Simulation summary

the reactant complex of the gas-phase ligand exchange WHBr4 + BH3 → WH2Br3 + BH2Br (doublet) was studied in ωB97X-V, where its length of the W–Br bond that is cleaved in the reaction equals 2.45 Å, its W-Br Mayer bond order (bond broken by the reaction) equals 1.18, its length of the B–H bond that is cleaved in the reaction equals 1.31 Å, its B-H Mayer bond order (bond broken by the reaction) equals 0.51, its W-H bond distance (bond that forms during the reaction) equals 1.86 Å and its W–H Mayer BO (bond made in the reaction) equals 0.41. the gas-phase abstraction WBr5 + SiCl3 → WBr4 + SiBrCl3 was studied in ωB97X-D3(BJ), where its length of the reacting W–Br bond in the first reactant equals 2.39 Å, its first-reactant Mayer bond order for the W–Br bond that undergoes reaction equals 1.20 and its W Hirshfeld charge (first reactant) equals 0.39 e.